First-principles data

one Cu atom on a free-standing GaS monolayer missing one S atom from its upper face was studied in HSE06+rVV10 on r²SCAN+rVV10 geometries (remark: not checked against measurements; a trap on the path costs more to leave; from below, a trap on the path costs more to leave; leaving the opening costs more), where its energy barrier for penetration through the sheet from above, measured from the landing site equals 1.50 eV and its permeation barrier through the sheet from the lower side, relative to the adsorption site where the atom lands equals 0.71 eV. one Ag atom on free-standing single-layer trigonal-prismatic (1H) MoS<sub>2</sub> with one top-face S vacancy, at 4% biaxial tensile strain was studied in rev-vdW-DF2 on r²SCAN+rVV10 geometries (remark: not checked against measurements; from below, a trap on the path costs more to leave), where its energy barrier for penetration through the sheet from above, measured from the landing site equals 4.10 eV and its permeation barrier through the sheet from the lower side, relative to the adsorption site where the atom lands equals 2.58 eV. one Fe atom on free-standing monolayer 1H-MoS2 with two S vacancies, one in each face and as close as they can be was studied in r²SCAN+rVV10 (remark: not checked against measurements), where its penetration barrier through the sheet from the landing site equals 2.67 eV. single K atom on freestanding 1T-HfS<sub>2</sub> monolayer with two S vacancies at nearest sites on opposite faces was studied in HSE06+rVV10 on r²SCAN+rVV10 geometries (remark: not checked against measurements), where its penetration barrier through the sheet from the landing site equals 2.99 eV. Within rev-vdW-DF2 on r²SCAN+rVV10 geometries, one Fe atom on defect-free freestanding single-layer InSe (remark: not checked against measurements; may not be converged; a trap on the path costs more to leave; assumes that the spin changes freely) is found to have a penetration barrier through the sheet from the landing site of 0.32 eV. Within r²SCAN+rVV10, one copper atom on a suspended hexagonal BN single layer with a four-atom nanopore centred on a missing N site, its three neighbours also missing (remark: not checked against measurements; the atom falls into the opening, which then holds it; leaving the opening costs more) is found to have a penetration barrier through the sheet from the landing site of 0.00 eV. isolated W atom on a suspended pristine 1H-NbS<sub>2</sub> monolayer was studied in RPBE on rev-vdW-DF2 geometries (remark: not checked against measurements), where its penetration barrier through the sheet from the landing site equals 2.42 eV. Within HSE06+rVV10 on r²SCAN+rVV10 geometries, one V atom on defect-free freestanding single-layer 1T-HfSe<sub>2</sub> (remark: not checked against measurements) is found to have a penetration barrier through the sheet from the landing site of 2.38 eV. single Li atom on freestanding 1T-PtSe<sub>2</sub> monolayer with two Se vacancies at nearest sites on opposite faces was studied in rev-vdW-DF2 on r²SCAN+rVV10 geometries (remark: not checked against measurements; may not be converged), where its penetration barrier through the sheet from the landing site equals 0.94 eV. one Pd atom on free-standing monolayer 1T-ZrS2 with one S vacancy in the upper face was studied in HSE06+rVV10 on r²SCAN+rVV10 geometries (remark: not checked against measurements), where its energy barrier for penetration through the sheet from above, measured from the landing site equals 1.99 eV and its permeation barrier through the sheet from the lower side, relative to the adsorption site where the atom lands equals 1.27 eV. Within r²SCAN+rVV10, Ti adatom on free-standing 1L 1H-MoS<sub>2</sub> with a V_Mo + 3V_S defect complex of adjacent sites, cut from the upper face (remark: not checked against measurements; the atom falls into the opening, which then holds it; a hop in from further out wasn't calculated; leaving the opening costs more) is found to have an energy barrier for penetration through the sheet from above, measured from the landing site of 0.00 eV and a permeation barrier through the sheet from the lower side, relative to the adsorption site where the atom lands of 0.00 eV. Sb single atom on defective free-standing 1H-WSe<sub>2</sub> monolayer with one missing W atom was studied in HSE06+rVV10 on r²SCAN+rVV10 geometries (remark: not checked against measurements; a trap on the path costs more to leave; from below, a trap on the path costs more to leave; assumes that the spin changes freely; leaving the opening costs more), where its energy barrier for penetration through the sheet from above, measured from the landing site equals 1.13 eV and its permeation barrier through the sheet from the lower side, relative to the adsorption site where the atom lands equals 1.13 eV.